Calculated properties

compound & space group & method & remark & total magnetic moment per atom [Bohr magnetons per atom] \\
\hline
BaMnRuP2 & P4/nmm & r²SCAN & - & 0.00 \\
Co3Ni2Be5 & P4/mmm & r²SCAN & - & 0.02 \\
Rh2Te & Pnma & r²SCAN & - & 0.00 \\
Na2BaMn(PO4)2 & P-3m1 & r2SCAN+U & the magnetic order is undecided & 0.00 \\